Simulation summary

a-Zr0.75Al0.15Ta0.1O1.98 by r2SCAN+rVV10 (remark: a learned potential made the glass; this method failed its lab check; its conductivities tend to be low) -> Allen–Feldman κ at 100 K 0.466 W/(m·K), Allen–Feldman κ at 150 K 0.669 W/(m·K), Allen–Feldman κ at 200 K 0.819 W/(m·K), Allen–Feldman κ at 250 K 0.926 W/(m·K), Allen–Feldman κ at 400 K 1.10 W/(m·K), Allen–Feldman κ at 500 K 1.15 W/(m·K)
amorphous germanium-antimony-tellurium-selenium (22 at.% Ge, 22 at.% Sb, 32 at.% Te and 24 at.% Se) by r2SCAN+rVV10 (remark: a learned potential made the glass) -> average Z*(Ge) 2.25 e, average Z*(Sb) 2.81 e, average Z*(Se) -2.16 e, average Z*(Te) -1.82 e
a-Se0.83Ga0.17 by r2SCAN with HSE06's shift (remark: a learned potential made the glass) -> RI at 1550 nm 2.643
a-SiNH (atomic ratio Si:N:H = 65:24:11, 2.355 g/cm3) by r2SCAN+rVV10 (remark: a learned potential made the glass) -> elastic modulus 122.260 GPa, average coordination number 3.715, mean bond distance 2.094 Å, formation energy -0.261 eV per atom, pressure -1.225 GPa
a-Sn0.77Zn0.13Mg0.1Ox by DFT (r2SCAN) (remark: a learned potential made the glass) -> static dielectric constant 14.233
amorphous Co69Fe17Ta14 by DFT (r2SCAN) (remark: a learned potential made the glass) -> ρ 10.420 g/cm^3, average coordination number 12.685, mean bond distance 2.587 Å, formation energy 0.058 eV per atom
a-La0.59Hf0.31Pb0.05Te0.05O1.66 by r2SCAN+rVV10 (remark: a learned potential made the glass) -> harmonic specific heat at 100 K 0.151 J/(g K), harmonic specific heat at 150 K 0.211 J/(g K), harmonic specific heat at 200 K 0.253 J/(g K), harmonic specific heat at 250 K 0.282 J/(g K), harmonic specific heat at 300 K 0.302 J/(g K), harmonic specific heat at 400 K 0.326 J/(g K)
a-Sb0.5S0.3Ga0.13Si0.07 by r2SCAN+rVV10 (remark: a learned potential made the glass; the alloy has partly unmixed; this method failed its lab check; its conductivities tend to be low) -> Allen-Feldman thermal conductivity at 300 K 0.159 W/(m·K), 300 K thermal diffusivity 0.118 mm²/s
amorphous Ge38Te62 by r2SCAN+rVV10 (remark: a learned potential made the glass; this method failed its lab check; its conductivities tend to be low) -> Allen–Feldman κ at 100 K 0.135 W/(m·K), Allen–Feldman κ at 150 K 0.140 W/(m·K), Allen–Feldman κ at 200 K 0.142 W/(m·K), Allen–Feldman κ at 250 K 0.143 W/(m·K), Allen–Feldman κ at 400 K 0.145 W/(m·K), Allen–Feldman κ at 500 K 0.145 W/(m·K)
a-Al0.68Sr0.32O1.34 by r2SCAN+rVV10 (remark: a learned potential made the glass) -> ρ 3.472 g/cm^3, elastic modulus 87.463 GPa, average cation coordination number 4.897, mean bond distance 2.119 Å, formation energy -3.253 eV per atom
amorphous Nb66Ti21Ta13 oxide by r2SCAN with HSE06's shift (remark: a learned potential made the glass) -> calculated optical band gap (Tauc) 4.109 eV, RI at 633 nm 2.187
amorphous B59H27N14 at 2.428 g/cm³ by r2SCAN+rVV10 (remark: a learned potential made the glass; the glass is under strong stress; the alloy has partly unmixed) -> harmonic specific heat at 500 K 1.73 J/(g K), harmonic specific heat at 600 K 1.95 J/(g K)